| formula | symmetry | functional | lattice parameter a [Å] | c-axis length [Å] | D_calc [g/cm3] | avg. NN distance rNN [Å] | minimum distance from Al to its nearest neighbors [Å] | longest Al–neighbour distance in the first coordination sphere [Å] |
|---|---|---|---|---|---|---|---|---|
| AlGa₂BN₄ | P4̄2m | DFT-PBEsol | 4.253 | 4.240 | 5.051 | 1.741 | 1.886 | 1.886 |